Simulation summary

We ran r2SCAN+rVV10 on an unsupported (0001) film of hexagonal (P-3m1) La2O3, 6 cation layers thick (1 lutetium in place of lanthanum per 53 Å² cell, second cation layer, clean surfaces, 2×2, Miller indices from a 3.9×3.9×6.1 Å cell) (remark: not checked against measurements) and found that its average change in bond vectors upon doping, cation layer 1 counted from the surface near the dopants is 0.27 Å, its average change in bond vectors upon doping, cation layer 2 counted from the surface near the dopants is 0.24 Å, its average change in bond vectors upon doping, cation layer 3 counted from the surface near the dopants is 0.04 Å, its average change in bond vectors upon doping, cation layer 4 counted from the surface near the dopants is 0.02 Å, its average change in bond vectors upon doping, cation layer 5 counted from the surface near the dopants is 0.01 Å and its average change in bond vectors upon doping, cation layer 6 counted from the surface near the dopants is 0.00 Å.